At the r²SCAN+rVV10 level, Ge1 La1 N1 Ni1 (P4/nmm) shows an electronic DOS in a window of about ±0.2 eV centered on the Fermi energy of 0.480 states/eV per atom.
According to HSE, Au1 Ni2 Sn4 (10$\bar{1}$1) (R$\bar{3}$m) (3.6 Å thick layer) (remark: doubtful) has an electronic DOS in a window of about ±0.2 eV centered on the Fermi energy of 0.523 states/eV per atom.
At the MGGAC level, C1 Si6 Sn3 (0 1 0) (Imm2) (5.9 Å thick layer) shows an electronic DOS in a window of about ±0.2 eV centered on the Fermi energy of 0.218 states/eV per atom.
At the HSE level, Ag3 Ru1 Sc4 (1 1 0) (P4/mmm) (6.9 Å thick layer) shows an electronic DOS in a window of about ±0.2 eV centered on the Fermi energy of 0.682 states/eV per atom.
At the r²SCAN level, In1 Rh2 Sn1 (1 0 0) (I4/mmm) (8.7 Å thick layer) shows an electronic DOS in a window of about ±0.2 eV centered on the Fermi energy of 0.543 states/eV per atom.
At the r²SCAN level, a (100) film of NiAu5 (about 13 Å thick ({100} on the underlying tetragonal axes), with Cu for the outermost Au) shows an electronic DOS in a window of about ±0.2 eV centered on the Fermi energy of 0.477 states/eV per atom.
At the r²SCAN+rVV10 level, a free-standing 2D crystal of Ag1 C2 F6 O6 S2 (P$\bar{1}$) (1-layer) shows an electronic DOS in a window of about ±0.2 eV centered on the Fermi energy of 0.129 states/eV per atom.
At the r²SCAN level, Mn3 Pd7 (1 0 0) (C2/m) (13.6 Å thick layer) (remark: not the ground state) shows an electronic DOS in a window of about ±0.2 eV centered on the Fermi energy of 0.596 states/eV per atom, a spin polarization P close to the Fermi level of -25.54 % and a max. atomic spin moment m$_{s}$ of 4.284 μB.
At the r²SCAN level, Ni7 Zr2 (0 0 1) (C2/m) (6.0 Å thick layer) shows an electronic DOS in a window of about ±0.2 eV centered on the Fermi energy of 1.419 states/eV per atom.
According to HSE, Sn1 Ti2 (0 0 1) (I4/mmm) (13.5 Å thick layer) has an electronic DOS in a window of about ±0.2 eV centered on the Fermi energy of 0.734 states/eV per atom.
According to DFT-LDA, Se1 Te1 Zr1 (P6$_{3}$mc) has an electronic DOS in a window of about ±0.2 eV centered on the Fermi energy of 0.241 states/eV per atom.
At the DFT-LDA level, Au2 Bi3 (0001) (P6$_{3}$/mmc) (20.0 Å thick layer) shows an electronic DOS in a window of about ±0.2 eV centered on the Fermi energy of 0.500 states/eV per atom.
According to optPBE-vdW, Ag1 Ge1 Sc1 (11$\bar{2}$0) (P$\bar{6}$m2) (10.8 Å thick layer) has an electronic DOS in a window of about ±0.2 eV centered on the Fermi energy of 0.533 states/eV per atom.
According to MS-PBEl, Ir1 O3 (R$\bar{3}$c) has an electronic DOS in a window of about ±0.2 eV centered on the Fermi energy of 0.446 states/eV per atom.
According to HSE, Ag1 Mg2 Ni1 (1 1 0) (P4/mmm) (6.5 Å thick layer) (remark: doubtful) has an electronic DOS in a window of about ±0.2 eV centered on the Fermi energy of 0.356 states/eV per atom.
At the WC level, the (110) surface of Ti2InAl (P4/mmm) (4.1 Å film) shows an electronic DOS in a window of about ±0.2 eV centered on the Fermi energy of 2.217 states/eV per atom.